crystal; symmetry; case; functional; remark; result
Hf₅N₄(100); No. 87; film thickness 7.1 Å; r²SCAN+D3(BJ); -; work function φ 2.69 eV
Au₅Sn₂Sb₂(010); No. 12; film thickness 8.9 Å; GGA-PBEsol; doubtful: the cells may differ in a second way, such as a distortion that only some of them made, so their differences needn't come from the stated change; γ_surf 0.50 J m-2
ordered GeSe₀.₅Te₀.₅; No. 26; ultrathin sheet, 3-layer slab; r²SCAN+rVV10; doubtful: the cells may differ in a second way, such as a distortion that only some of them made, so their differences needn't come from the stated change; EA 3.67 eV
beta-MgMoO₄; -; -; HSE; -; "unit cell dimension a 10.30 angstrom; lattice constant b 9.309 angstrom; length of lattice vector c 7.026 angstrom"
BaTaNO2; Imma; -; DFT-LDA; doubtful: it includes the strain energy of another functional's geometry; formation energy from the elements -2.73 eV per atom
NbPd₂Al; No. 123; silicon substituting for aluminum (SiAl), on 1 of 8 sublattice sites; GGA-PBEsol; -; substitution energy E_sub 0.69 eV
YGaAl6N8; P-42m; neutral N vacancy (next to 3 Al and 1 Ga), 32-atom cell, from the pure elements; r²SCAN; -; E_form 5.48 eV
Nb₃CN₂; No. 187; phosphorus substituting for nitrogen (PN) (site 2 of 3), on 1 of 16 sublattice sites; r²SCAN+D3(BJ); -; mean density of states in a window of roughly ±0.4 eV centred on E_F 0.399 states/eV per atom
VMo2C2; R-3m; (11-20) surface, 8.9 Å film; r²SCAN; -; work function φ 4.08 eV
MgTi₂O₄; No. 227; -; DFT-LDA; -; "mean density of states in a window of roughly ±0.4 eV centred on E_F 0.559 states/eV per atom; highest spin magnetic moment among all atomic sites 0.000 μB"
ordered ZnSiP₁.₅As₀.₅; No. 5; selenium substituting for arsenic (SeAs), on 1 of 4 sublattice sites; HSE; -; "theoretical widest gap in the density of states around E_F 1.606 eV; theoretical E_LUMO − E_HOMO 0.000 eV"
Ba₃Ag₂Sn₂(010); No. 12; film thickness 9.9 Å; r²SCAN; -; mean density of states in a window of roughly ±0.2 eV centred on E_F 0.573 states/eV per atom
Mg₄AlSn(101); No. 123; film thickness 3.9 Å; r²SCAN; -; mean density of states in a window of roughly ±0.2 eV centred on E_F 0.543 states/eV per atom
V₃W(110); No. 225; film thickness 10.6 Å; WC; -; mean density of states in a window of roughly ±0.2 eV centred on E_F 1.302 states/eV per atom
Mg₂PdH₄; No. 139; -; r²SCAN; -; mean density of states in a window of roughly ±0.4 eV centred on E_F 0.095 states/eV per atom
BaSi₇P₁₀; No. 1; selenium substituting for phosphorus (SeP) (site 4 of 10), 5% Se-doped; TPSS; -; "theoretical widest gap in the density of states around E_F 0.720 eV; theoretical E_LUMO − E_HOMO 0.000 eV"
MnAl6Si2; P-62m; (10-10) surface, 17.7 Å film; BEEF-vdW; -; mean density of states in a window of roughly ±0.2 eV centred on E_F 0.396 states/eV per atom
Hf₃PtS₈; -; neutral platinum-on-hafnium antisite (PtHf) (site 1 of 2) in a sheet, 36-site supercell; optPBE-vdW; -; EA 5.13 eV
Zr₂Ta₃Ge₄; No. 14; scandium substituting for tantalum (ScTa) (14-fold site), on 1 of 12 sublattice sites; GGA-PBEsol; -; substitution energy E_sub -0.78 eV
LiAuH₂; No. 166; -; HSE; -; theoretical direct gap E_g,dir 1.241 eV
Mo2S3Te; Pmm2; Fe substituting for Mo (site 4 of 4), 1 in 8; PBEsol+SOC; -; "highest spin magnetic moment among all atomic sites 1.926 μB; maximum absolute local orbital moment 0.013 μB"
PtCu3; I4/mmm; -; r²SCAN+D3(BJ)+SOC; -; mean density of states in a window of roughly ±0.2 eV centred on E_F 0.277 states/eV per atom
D019 Ni₃Sn; -; cobalt substituting for tin (CoSn), on 1 of 6 sublattice sites; r²SCAN; -; "unit cell dimension a 5.197 angstrom; length of lattice vector c 4.184 angstrom; average distance from the impurity site to the 12 nearest atoms 2.538 angstrom; relative change in volume per atom -2.401 %"
Y₂LuSc₃Pd₆; No. 71; -; GGA-PBEsol; -; average distance d_avg from Lu to the 8 nearest atoms 2.873 angstrom
CaMgSc₂Zn₄; No. 166; -; r²SCAN; -; formation energy from the elements -0.26 eV per atom
pyrite PtN₂; -; ruthenium substituting for platinum (RuPt), on 1 of 8 sublattice sites; PET-OMat-S+D3(BJ) (machine-learned potential); -; substitution energy E_sub 0.35 eV
HfMnIr₂; No. 225; rhodium substituting for iridium (RhIr), on 1 of 16 sublattice sites; PBEsol+DMFT; -; "highest long-lived on-site d-electron moment in the paramagnetic (PM) phase 4.030 μB; maximum equal-time d-shell moment 4.122 μB"
Lu₂Te₃(112̄0); No. 148; film thickness 11.0 Å; r²SCAN; -; EA 4.45 eV
Mn3Pt; Pm-3m; Ru substituting for Mn, 16.7% Ru; GGA-PBEsol; doubtful; "unit cell dimension a 3.672 angstrom; average distance from the impurity site to the 12 nearest atoms 2.597 angstrom; relative change in volume per atom 6.798 %"
Sc₄ZrN₅(010); No. 71; film thickness 6.7 Å; r²SCAN; -; theoretical band gap 0.00 eV
Mg₅HfAg₄(110); No. 123; film thickness 6.7 Å; r²SCAN; -; mean density of states in a window of roughly ±0.2 eV centred on E_F 0.505 states/eV per atom
beta-U₂N₃; -; -; PBEsol+SOC; -; "mean density of states in a window of roughly ±0.4 eV centred on E_F 1.296 states/eV per atom; highest spin magnetic moment among all atomic sites 1.188 μB; maximum absolute local orbital moment 1.212 μB"